Calculated properties

RPBE on rescaled rev-vdW-DF2 geometries predicts that O in place of one N atom in the top plane of the TiN(100) surface (remark: the same calculation in rev-vdW-DF2 missed its lab check on pure metals; reference state: run without spin, though it may be magnetic) has a solute segregation energy (zero at the corresponding site 4.3 Å deep, negative where this site is more stable) of -0.53 eV.
PBEsol on r²SCAN geometries gives Na interstitial at the (111) coherent twin boundary in ZnSe (F$\bar{4}$3m, cubic) (twinned by rotation, not reflection, net charge +1) (remark: not checked against measurements) a minimum segregation energy over sites in the planar fault, for the side of the polar fault on which the defect has the lower energy, negative if bound to the fault of -0.316 eV.
r²SCAN (VASP) predicts that N_Si at the ISF on the (111) plane in Si (Fd$\bar{3}$m, cubic) (charge state +1) (remark: not checked against measurements) has a segregation energy at the site closest to the fault plane (negative = bound) of 0.036 eV and a minimum segregation energy among sites near the fault, negative if attractive of 0.002 eV.
DFT-r2SCAN gives Pt_Ni at the (110) APB in NiAl (Pm$\bar{3}$m, cubic) (shift vector 1/2[1$\bar{1}$1], laterally offset from the ideal fault structure) (remark: not checked against measurements) a segregation energy at the site closest to the fault plane (negative = bound) of -0.232 eV.
HSE06 on r²SCAN geometries gives Ag on Zn's site at the prismatic stacking fault on (11-20) in ZnO (P63mc) (with a shift of 1/2[1-101], charge -1) (remark: not checked against measurements) a segregation energy at the site closest to the fault plane (negative = bound) of -0.330 eV.
rev-vdW-DF2 predicts that C in place of one N atom 2.4 Å below the N-terminated ε-TaN(10-11) surface (remark: this method missed its lab check on pure metals; reference state: run without spin, though it may be magnetic) has a solute segregation energy (zero at the corresponding site 4.8 Å deep, negative where this site is more stable) of -0.11 eV.
PBEsol on r²SCAN geometries gives interstitial B at the intrinsic stacking fault on (111) in Pt (Fm-3m) (remark: not checked against measurements) an E$_{seg}$ at the most favorable fault site, negative for attraction to the fault of -0.257 eV.
r²SCAN (VASP) gives S_Ge at the (0001) I3 (T2) stacking fault in Ge (P6$_{3}$/mmc, hexagonal) (charge state 0) (remark: not checked against measurements; a lower structure may be missing) a segregation energy at the site closest to the fault plane (negative = bound) of 0.015 eV and a Δγ per 1% of sites (dilute random solution estimate) of 3.2 mJ/m².
PBEsol on rescaled r²SCAN geometries (VASP) predicts that Tl_Si at the ISF on the (111) plane in SiC (F$\bar{4}$3m, cubic) (charge state -1) (remark: not checked against measurements; uncertain by about 0.01 eV from the potential step across the fault) has a dopant segregation energy at the site closest to the fault plane, taken from the side of the polar fault with the lower dopant energy, negative values meaning segregation is favored of 0.120 eV and a dopant segregation energy at the most favorable site near the fault, taken from the side of the polar fault with the lower dopant energy, negative values meaning segregation is favored of -0.022 eV.
RPBE on r²SCAN geometries predicts that the Cu vacancy at the intrinsic stacking fault on (111) in Cu (Fm$\bar{3}$m, cubic) (remark: not checked against measurements) has a segregation energy at the site closest to the fault plane (negative = bound) of -0.009 eV.
RPBE on r²SCAN geometries predicts that Ir replacing Mo at the peak of the γ-surface path for a 1/2[1$\bar{1}$1] displacement on (110) in Mo (Im$\bar{3}$m, cubic) (remark: not checked against measurements) has a segregation energy at the site closest to the fault plane (negative = bound) of -0.739 eV.
BEEF-vdW on rescaled rev-vdW-DF2 geometries gives In substituting for one Ni atom at a depth of 0.5 Å in Ni/Si-terminated NiSi(111) (b < a < c setting) (remark: the same calculation in rev-vdW-DF2 missed its lab check on pure metals; a host atom moved far off its site; reference state: metastable, as a structure with a displaced host atom lies over 1 eV lower) a solute segregation energy (zero at the corresponding site 4.0 Å deep, negative where this site is more stable) of -2.95 eV.
DFT-r2SCAN predicts that silicon on an antimony site at a coherent twin boundary (CTB) on (111) in GaSb (F$\bar{4}$3m, cubic) (twinned by rotation, not reflection, net charge -1) (remark: not checked against measurements) has a dopant segregation energy at the site closest to the fault plane, taken from the side of the polar fault with the lower dopant energy, negative values meaning segregation is favored of 0.043 eV and a dopant segregation energy at the most favorable site near the fault, taken from the side of the polar fault with the lower dopant energy, negative values meaning segregation is favored of 0.000 eV.
DFT-r2SCAN predicts that tungsten replacing aluminum at the fault corresponding to the peak of the [001](110) GSFE curve of RuAl (Pm$\bar{3}$m, cubic) (remark: not checked against measurements; the reference site may not be converged; this method probably overstates the magnetism; the straight path's top, though a path that relaxes sideways is lower) has a segregation energy at the site closest to the fault plane (negative = bound) of 1.101 eV and a minimum segregation energy among sites near the fault, negative if attractive of 0.014 eV.
PBEsol on r²SCAN geometries gives P replacing Ti at the peak of the γ-surface path for a 1/3[$\bar{1}$2$\bar{1}$0] displacement on (10$\bar{1}$0) in Ti (P6$_{3}$/mmc, hexagonal) (remark: not checked against measurements; the reference site may not be converged) a segregation energy at the site closest to the fault plane (negative = bound) of 0.449 eV and a minimum segregation energy among sites near the fault, negative if attractive of -0.279 eV.
RPBE on rescaled rev-vdW-DF2 geometries gives substitutional Ni at the Si site 0.4 Å below the Sc-terminated ScSi(010) surface (axes c < a < b) (remark: the same calculation in rev-vdW-DF2 missed its lab check on pure metals; reference state: run without spin, though it may be magnetic) a solute segregation energy (zero at the corresponding site 5.4 Å deep, negative where this site is more stable) of -0.16 eV.
PBEsol on r²SCAN geometries predicts that Pd on Au's site at the top of the slip by 1/6[11-2] on (111) in Au (Fm-3m) (remark: not checked against measurements) has a segregation energy at the site closest to the fault plane (negative = bound) of 0.079 eV and a minimum segregation energy among sites near the fault, negative if attractive of 0.008 eV.
RPBE on r²SCAN geometries gives Mn_Ag at the ISF on the (111) plane in Ag (Fm$\bar{3}$m, cubic) (remark: not checked against measurements) a segregation energy at the site closest to the fault plane (negative = bound) of 0.005 eV.
r²SCAN+rVV10 on rescaled rev-vdW-DF2 geometries gives B-substituted tetragonal MoSi$_{2}$(110) (one Mo site, 0.1 Å below the Mo/Si-terminated surface) (B displaced from the lattice site after relaxation) (remark: the same calculation in rev-vdW-DF2 missed its lab check on pure metals; reference state: metastable, as the impurity lies lower away from the site) a solute segregation energy (zero at the corresponding site 4.6 Å deep, negative where this site is more stable) of -3.09 eV.
RPBE on r²SCAN geometries gives Pd replacing Rh at the peak of the γ-surface path for a 1/6[11$\bar{2}$] displacement on (111) in Rh (Fm$\bar{3}$m, cubic) (remark: not checked against measurements) a segregation energy at the site closest to the fault plane (negative = bound) of -0.102 eV.
PBEsol on r²SCAN geometries gives La solute atom at an Zr lattice site near the I2 SF on (0001) of Zr (P6$_{3}$/mmc, hexagonal) (remark: not checked against measurements) a segregation energy at the site closest to the fault plane (negative = bound) of -0.208 eV.
PBEsol on rescaled r²SCAN geometries (VASP) gives Si_In at the ISF on the (111) plane in InP (F$\bar{4}$3m, cubic) (charge state +1) (remark: not checked against measurements; uncertain by about 0.005 eV from the potential step across the fault) a dopant segregation energy at the site closest to the fault plane, taken from the side of the polar fault with the lower dopant energy, negative values meaning segregation is favored of 0.026 eV and a dopant segregation energy at the most favorable site near the fault, taken from the side of the polar fault with the lower dopant energy, negative values meaning segregation is favored of -0.008 eV.
PBEsol on rescaled r²SCAN geometries (VASP) gives Si on As's site at the intrinsic stacking fault on (111) in InAs (F-43m) (charge -1) (remark: not checked against measurements; uncertain by about 0.005 eV from the potential step across the fault) a dopant segregation energy at the site closest to the fault plane, taken from the side of the polar fault with the lower dopant energy, negative values meaning segregation is favored of 0.030 eV and a dopant segregation energy at the most favorable site near the fault, taken from the side of the polar fault with the lower dopant energy, negative values meaning segregation is favored of 0.008 eV.
r²SCAN+rVV10 on rescaled rev-vdW-DF2 geometries predicts that B in place of one Si atom 3.0 Å below the Co/Si-terminated CoSi(100) surface (remark: the same calculation in rev-vdW-DF2 missed its lab check on pure metals; the slab may have a lower magnetic state) has a solute segregation energy (zero at the corresponding site 4.4 Å deep, negative where this site is more stable) of 0.01 eV.